{"formula": "tetragonal Zr₄PtSi", "sg": "P4/mcc, no. 124", "case": "Ta-for-Zr substitution, 12.5% Ta", "xc": "hybrid DFT (HSE06)", "D(E) averaged from about 0.4 eV below to about 0.4 eV above E_F [states/eV per atom]": 0.653}